Computed values

Q: What does DFT (r2SCAN) give for LiLa2SbO6 [P21/c]?
A: The highest lattice vibrational frequency is 668 cm-1, the highest Γ-point LO phonon wavenumber is 668 cm-1, the mean vibrational frequency is 322 cm-1, the θD (from mean phonon frequency) is 618 K, the widest phononic band gap is 24 cm-1 and the zero-point energy is 59.9 meV atom⁻¹.

Q: What does DFT (r2SCAN) give for monoclinic Li₂Ba₂US₅ [C2/m]?
A: The highest lattice vibrational frequency is 473 cm-1, the highest Γ-point LO phonon wavenumber is 473 cm-1, the mean vibrational frequency is 197 cm-1, the θD (from mean phonon frequency) is 379 K, the widest phononic band gap is 42 cm-1 and the zero-point energy is 36.7 meV atom⁻¹.